Calculated properties

According to DFT (r2SCAN), Ge2N2S (space group I4/mmm, No. 139) has a lowest optical phonon at the zone centre (negative if imaginary) of -208.0 cm⁻¹.